Calculated properties

[GGA-PBEsol] Q³ α-cristobalite SiO2(101) surface (4.9 SiOH nm⁻²), band of the Si-O stretch of OH bonded to Si (2 modes per cell) at the reacting site before the step O-Ru(C5H5)* + H2O → O-Ru(OH)* + CpH (earlier: RuCp2 binds at O-H and loses Cp as CpH), 1.6 nm² supercell (remark: not checked against measurements; rough, from few k-points): total in-plane IR intensity per cell (both components added) = 270 km/mol